Calculated properties

According to PBEsol, the band of the bend of OH bonded to Si (the highest in wavenumber of 3 such; one mode per cell) at the reacting site after the step O-Ru(C5H5)(CO)2* + H2O → O-Ru(OH)(CO)2* + CpH (earlier: RuCpEt(CO)2 binds at O-H and loses Et as C2H6) on hydroxylated α-cristobalite SiO2(101) (single silanols, 4.9 OH/nm²) (1.6 nm² cell) (remark: not checked against measurements; the product may have lower forms) has an infrared intensity (per cell, field normal to the surface) of 1.3 km/mol.

According to PBEsol, the band of the C-Si stretch of SiH3 bonded to C (mixed with the symmetric Si-C stretch of C bonded to four Si; one mode per cell) at the reacting site after the step Si2H6(g) → SiH3* + SiH3* (at the two atoms of one dimer (bare Si and bare C)) on (001) face of silicon (2×1 structure, rest of the surface covered with H) (2.4 nm² cell) (remark: not checked against measurements; the product may have lower forms) has an infrared intensity (per cell, field normal to the surface) of 17 km/mol.